Simulation summary

orthorhombic B₆Ca₂Ni₃ (Cmmm, #65)
functional: GGA-PBE
bulk modulus: 156 GPa